First-principles data

Q: What does transition-state theory on r2SCAN+rVV10 give for bis(ethylcyclopentadienyl)ruthenium adsorbed on a full inhibitor layer of HCOOH (bound by HCOOH + NH2* → CHO2* + NH3; 4.3 per nm²), less one molecule per cell, on amorphous Si3N4 with 4.3 NH2 and 4.3 NH per nm² (1.16 nm² cell) (remark: not checked against measurements; crowded by its periodic images; one patch of a glass that a learned potential made; the slab has a lower form; with estimated vibrations)?
A: The activation energy for molecular desorption from the Arrhenius equation at 250 °C is 0.93 eV, the log10 of the pre-exponential factor for molecular desorption in s⁻¹ at 250 °C is 18.2, the log10(k_des/s⁻¹) for molecular desorption at 150 °C is 7.1, the log10(k_des/s⁻¹) for molecular desorption at 250 °C is 9.3 and the log10(k_des/s⁻¹) for molecular desorption at 350 °C is 10.7.

Q: What does B2GP-PLYP-D3(BJ)//ωB97X-D3(BJ) give for the electron-attachment-induced cleavage of vapor-phase SiH2Cl into neutral SiHCl and the atomic hydrogen anion (remark: not checked against measurements)?
A: The 0 K thermochemical limit for the reaction is 2.00 eV.

Task: estimate the HISS result for magnesium substituting for silicon in 4H-carborundum (P63mc, #186) (Si_k site, net magnetic moment 1 μB when the charge is -1 and 0 μB when it is -2) (remark: such values missed their lab check).
Answer: vertical transition energy for radiative electron capture, initial charge state -1 1.75 eV, vertical absorption energy for exciting an electron from the defect at charge -2 to the conduction band 2.71 eV, vertical luminescence energy for valence-band hole capture, initial defect charge -2 0.97 eV and vertical hole photoionization energy of the defect in charge state -1 1.94 eV

Q: What does HSE06 ΔSCF on r2SCAN+rVV10 geometries give for a Si atom (bonded to O and 3 C) of intact adsorbed SiMe3(OEt) on am-HfO2 with a surface OH concentration of 6.7 per nm² (coverage = 0.84/nm2) (remark: its lab check passed, but had no case like this; one small patch, and a learned potential made the glass)?
A: The Si 2p3/2 binding energy (referenced to the vacuum level of the adsorbate-free surface, calibrated to one measured line) is 105.86 eV.

Task: estimate the r²SCAN result for selenium substituting for oxygen in monoclinic zirconium oxide (global-minimum configuration found for each charge state) (remark: not checked against measurements).
Answer: relaxation volume in charge state 0 4.4 Å3, slope of the defect formation energy versus biaxial strain in the (001) plane (tensile positive) for charge state 0 -331 meV/% and strain derivative of the defect formation energy under uniaxial tension along [100], charge state 0 -11 meV/%

Task: estimate the HSE06 result for nitrogen substituting for oxygen in cubic yttrium(III) oxide (Ia-3, #206) (charge 0, spin 1/2, about C1 symmetry, nucleus: Y with 5 O at 2.26 to 2.32 Å and 1 N at 2.29 Å, 2.29 Å from the atom with the most spin).
Answer: local spin population from Voronoi analysis -0.006 electrons, integrated s spin density inside the atomic PAW sphere -0.002 electrons, p-orbital spin population in the atom's PAW sphere -0.005 electrons, atomic d spin population ρd (PAW sphere) -0.007 electrons and f-orbital spin population in the atom's PAW sphere 0.002 electrons

Task: estimate the r2SCAN+rVV10 result for Cl_Te defect in a free-standing 2H-WTe2 monolayer.
Answer: stable charge state at midgap Fermi level 1 e

Q: What does r²SCAN give for an O atom (bonded to 2 In and 1 Zn; 2.98 Å from the defect) at an O vacancy holding one H (charge +1; as H on metal; the missing O was bonded to 2 In and 1 Zn; nearest metals In at 2.0 Å, Zn at 2.1 Å, In at 2.2 Å, In at 3.1 Å and Zn at 3.7 Å) in amorphous In-Zn-O with In:Zn = 1:1 (remark: not checked against measurements; a learned potential made the glass; without the cell's charged background, about 0.2 eV higher per unit of positive charge; with the core hole its sign may differ)?
A: The initial-state chemical shift of the O 1s binding energy from its mean in the defect-free film is -0.05 eV and the initial-state O 1s core-level binding energy shift relative to the same atom in the defect-free structure is 0.12 eV.

Task: estimate the r²SCAN result for a Ga atom (bonded to 5 O; 3.18 Å from the defect) at interstitial H (charge -1; as H on metal; nearest metals Ga at 1.5 Å, Ga at 1.9 Å, Ga at 2.9 Å, Ga at 3.2 Å and Ga at 3.3 Å) in a-Ga2O3 (remark: such values missed their lab check; a learned potential made the glass; usually not the lowest form at this charge).
Answer: ⁷¹Ga quadrupole coupling C_Q (eQV_zz/h) -20.0 MHz and quadrupolar asymmetry 0.55

Q: What does B2GP-PLYP-D3(BJ)//ωB97X-D3(BJ) give for the gas-phase dissociative ionization e⁻ + IrCp(CO)(NCMe) → IrCp(CO)⁺ + MeCN + 2 e⁻ (NCMe: acetonitrile) (remark: not checked against measurements)?
A: The 0 K thermochemical limit for the reaction is 8.81 eV.

Q: What does DD-PBE0 give for Cl on O's site in amorphous In-Ga-Zn oxide (In:Ga:Zn = 1:1:2) (at an O site originally bonded to Zn at 1.97 Å, Zn at 2.07 Å, In at 2.13 Å, In at 2.29 Å, Fermi level at the conduction band minimum, against ½Cl2 and ½O2) (remark: a learned potential made the glass; not checked against measurements; one site in one model; includes a lasting rearrangement of the glass)?
A: The formation energy in charge state -1 is 3.83 eV.

Task: estimate the PBE0-D3(BJ)//ωB97X-D3(BJ) result for gaseous MoF2⁻ (sextet, anion of: molybdenum difluoride) (remark: a ground state's spin is unsure).
Answer: E_elec(S = 3/2) − E_elec(S = 5/2) 0.49 eV

Q: What does HSE06 give for Pt on Ge's site in diamond-cubic Ge (Fd-3m) (remark: an unsure finite-size correction; spin-orbit coupling matters here, and is left out; less sure for a partly filled d or f shell; a charge may not be stable; this method missed its lab check)?
A: The E(-/2-) - E_VBM is 0.76 eV and the E_CBM - E(-/2-) is 0.00 eV.
Experiment gives Ge (Fd-3m) a defect level above the valence band of 0.5 eV (single crystal, for Pt, acceptor, second level) and a defect level below the conduction band of 0.2 eV (for Pt, second acceptor level).

Q: What does transition-state theory on HSE06-D3(BJ)//r2SCAN+rVV10 with a ωB97M-V cluster correction give for the etch step (*O)3SiCl + H2O(g) → (*O)3Si(OH) + HCl(g) (H2O replacing Cl) on α-cristobalite SiO2(101) with 4.9 single silanols per nm² (1.63 nm² cell) (remark: r2SCAN+rVV10 missed its lab check on barriers; a higher saddle may lie on the way)?
A: The common logarithm of the rate in s⁻¹ per empty site for crossing the barrier from the gas at 1 Torr and 250 °C is -2.5, the common logarithm of the rate in s⁻¹ per empty site for crossing the barrier from the gas at 1 Torr and 600 °C is -0.8, the log10 of the elementary-step rate constant in s⁻¹ from the adsorbed state at T = 25 °C is -6.1, the log10 of the elementary-step rate constant in s⁻¹ from the adsorbed state at T = 250 °C is 1.7 and the log10 of the elementary-step rate constant in s⁻¹ from the adsorbed state at T = 600 °C is 5.8.

Q: What does RPBE + Boltzmann transport give for ScCu2 (I4/mmm) (remark: the same calculation in r2SCAN missed its lab check)?
A: The electron-phonon resistivity at 373 K along [100] is 15.2 μΩ-cm, the phonon-limited electrical resistivity along c at 373 K is 16.5 μΩ-cm and the phonon-limited electrical resistivity at 373 K, averaged over directions is 15.6 μΩ-cm.

Task: estimate the r2SCAN+rVV10 result for Cr(CO)6 adsorbed on the bare (111) facet of Rh (adsorbed without dissociation, 1.01/nm²) (remark: at best metastable, as a reacted form is lower in r2SCAN+rVV10).
Answer: surface deformation energy 0.00 eV, E_def(adsorbate) 0.02 eV, interaction energy (E_int) of the distorted fragments, adsorbate and surface -0.61 eV and ΔEc,nl on adsorption (nonlocal dispersion term) -0.50 eV

Q: What does ωB97M-V//ωB97X-D3(BJ) give for the gas-phase fragmentation of TeH(NCO)⁺ to H⁺ and neutral Te(NCO) (remark: not checked against measurements)?
A: The dissociation energy D_0 is 7.26 eV.

Task: estimate the r2SCAN-D4/SMD//B3LYP-D4 result for the aqueous cleavage of the Si-C bond of Si(OH)3-CH2NH2 (a cluster model of a low-k film, as made or after a plasma) by OH⁻ (explicit solvation by 3 further H2O, 1 mol dm⁻³ etchant, by an associative mechanism) (remark: this method missed its lab check; the change with temperature is unreliable).
Answer: log10 of the Eyring rate constant per bond (s⁻¹) at 80 °C and 1 M etchant -2.5

Task: estimate the r2SCAN+rVV10//rev-vdW-DF2 result for the reaction Ta((CH3)3CN)(N(CH3)2)* → Ta((CH3)3CN)* + N(CH3)2* on N-terminated ε-TaN(10-11) (remark: this method puts whole depositions too far uphill).
Answer: ΔE of reaction with adsorbates at infinite separation 0.40 eV

Q: What does scalar-relativistic Hartree-Fock give for a pair of neutral Se and Re atoms in vacuum (spin-polarized (unrestricted), lowest state found) (remark: unlike r2SCAN's)?
A: The number of unpaired electrons (nα − nβ) at r = 0.35 Å is 3, the number of unpaired electrons (nα − nβ) at r = 0.5 Å is 3, the number of unpaired electrons (nα − nβ) at r = 0.8 Å is 3, the number of unpaired electrons (nα − nβ) at r = 0.9 Å is 3, the number of unpaired electrons (nα − nβ) at r = 1 Å is 3 and the number of unpaired electrons (nα − nβ) at r = 1.6 Å is 5.

Q: What does RPBE + defect scattering theory give for Ag on Mo's site in Mo (Im-3m)?
A: The specific residual resistivity (dilute limit) is 6.08 μΩ cm per at.%.

Q: What does scalar-relativistic Hartree-Fock give for an isolated pair of neutral Pd and Cs atoms (lowest electronic state found, relative to the separate atoms) (remark: not checked against measurements)?
A: The V(r = 0.8 Å) is 710.9 eV, the V(r = 0.9 Å) is 455.6 eV, the V(r = 1 Å) is 287.9 eV, the V(r = 1.1 Å) is 181.5 eV, the V(r = 1.2 Å) is 115.1 eV and the V(r = 1.3 Å) is 73.66 eV.

Task: estimate the HSE06 ΔSCF on r2SCAN+rVV10 geometries result for a surface Zn atom (bonded to 4 O; 2.6 Å below the adsorbate-free surface's top heavy atom; one of 2 alike) beside reacted SiMe3Cl (split into C3H9Si (on O) and Cl (on In)) on am-InGaZnO4 with a surface OH concentration of 6.9 per nm² (coverage = 0.86/nm2) (remark: its lab check passed, but had no case like this; one small patch, and a learned potential made the glass; the surface is metastable, as it has a lower form; other products may be lower).
Answer: ΔEB(Zn 2p3/2) relative to the substrate line 0.28 eV

Task: estimate the HSE06 result for an interstitial water molecule (undissociated or as an OH pair) in a-In2O3 (at a site beside a void where it rests at charge 0 as two hydroxyls, with O bonded to In at 2.19 Å, In at 2.20 Å, In at 2.62 Å, and O bonded to In at 2.21 Å, In at 2.23 Å) (remark: a learned potential made the glass; not checked against measurements, and a related check on crystals missed; one site in one model).
Answer: relative energy of the two-OH form (intact molecule taken as zero) -0.35 eV

Q: What does RPBE//rev-vdW-DF2 give for HCHO adsorbed on Cu(111) (remark: the same calculation in rev-vdW-DF2 missed its lab check)?
A: The binding energy to the surface (negative if bound) is 0.42 eV and the formation energy relative to CH4(g), H2O(g) and H2(g) is 2.79 eV.

Q: What does r2SCAN+rVV10 give for the etch step (*Si)GeBr3 + Br(g) → *Si• + GeBr4(g) (Br• breaking the last Ge-Si back bond, from the Ge side) on Si(111) with a full layer of H, one on each top Si atom (in-plane supercell area: 1.15 nm2) (remark: this method missed its lab check on barriers; a barrierless path may exist; semilocal DFT tends to lower or remove radicals' barriers; the saddle covers only a later part of the step; the saddle covers only part of the step)?
A: The transition-state energy relative to the adsorbed products is 0.74 eV.

Task: estimate the r2SCAN+rVV10 result for Zn-Hf co-doped wurtzite AlN with 8.33% Zn and 8.33% Hf on the cation sites ((0001) film, εxx = εyy = -1%, single SQS cell (Al40Zn4Hf4N48), single ferroelectric domain) (remark: not checked against measurements).
Answer: piezoelectric stress constant e33 1.57 C m⁻², piezoelectric stress constant e31 -0.72 C m⁻², piezoelectric stress constant e15 -0.39 C m⁻² and effective piezoelectric stress coefficient e31,f of a clamped film -1.26 C m⁻²

Q: What does r2SCAN+rVV10 give for polar orthorhombic (Pca21) Hf0.5Zr0.5O2 with Sc on 6.25% of the cation sites, compensating vacancies on 1.56% of the O sites and uncompensated vacancies on 3.12% of the O sites (stress-free, one quasi-random Hf15Zr15Sc2O61 cell)?
A: The CN_eff(O) is 3.4 and the mean bond length of oxygen atoms is 2.132 angstrom.

Task: estimate the r2SCAN+rVV10 result for a parallel bilayer of MoSe2 on WSe2 in AbA CaC stacking (sites lettered from the bottom, anions in capitals, strained to a common lattice, in an applied vertical field D/ε0, positive upward, atoms held fixed, steps are vacuum above minus below, without the applied field's own drop) (remark: not checked against measurements).
Answer: ΔV at D/ε0 = 2 V/nm 2232.6 mV

Task: estimate the B2GP-PLYP-D3(BJ)//ωB97X-D3(BJ) result for the gas-phase ion-pair formation e⁻ + InMe(NHMe) → InMe⁻ + NHMe⁺ (rearranged) + e⁻ (remark: not checked against measurements).
Answer: 0 K thermochemical limit for the reaction 7.14 eV

Q: What does harmonic transition-state theory on RPBE//rev-vdW-DF2 give for the reaction H2O* + O* → 2 OH* on Ru(0001) precovered with 11.8 O per nm² (periodic surface cell of 1.02 square nanometres)?
A: The lg(k_rev/s⁻¹) at 300 °C, site-normalised, unit coverages is 7.9.

Q: What does PBEsol ΔSCF on r2SCAN+rVV10 geometries give for a surface Zn atom (bonded to 4 O; 1.2 Å below the adsorbate-free surface's top heavy atom; one of 3 alike) beside the adsorbed product of the step O-H* + InMe3 → O-InMe2* + CH4 on hydroxyl-covered wurtzite-type ZnO(0001) bearing 5.6 bridge-bonded OH groups per square nanometer (coverage = 0.92/nm2) (remark: its lab check passed, but had no case like this; the slab has an unscreened polarization field; the slab's own field lowers the top's lines by roughly 0.2 eV against the substrate's; the product may have lower forms)?
A: The ΔEB(Zn 2p3/2) relative to the substrate line is 0.50 eV.